Computed values

Q: What does RPBE//rev-vdW-DF2 give for Mo(cyclo[C(CHCH3)CHCHCHCHCH])(PhEt) adsorbed on Mo(110) precovered with 9.1 O per nm² (1.75 nm² cell, PhEt: ethylbenzene) (remark: the same calculation in rev-vdW-DF2 missed its lab check on clean surfaces; it binds differently on the clean surface)?
A: The ΔE_ads relative to the clean surface (positive = weaker adsorption) is 2.21 eV.